At the r²SCAN+rVV10 level, a Hf atom (in C6H17HfN2O; bonded to 2 N and O, and to 2 O of the surface) of the adsorbed product of the step O-Hf(NEtMe)3* + H2O → O-Hf(NEtMe)2(OH)* + HNEtMe (earlier: Hf(NEtMe)4 binds at O-H and loses NEtMe as HNEtMe) on amorphous Ta2O5 with 4.7 OH groups/nm² (0.79 nm⁻² coverage) (remark: one small patch, and a learned potential made the glass; the surface is metastable, as it has a lower form; the product may have lower forms) shows a shortest Hf–N bond length of 2.00 Å, a max. Hf-N bond distance of 2.03 Å, a r(Hf-O) of 2.06 Å, a shortest Hf–O bond length to the surface of 2.15 Å, a maximum Hf–O bond distance to the substrate of 2.16 Å and a vertical distance above the highest heavy atom of the adsorbate-free surface of 0.1 Å.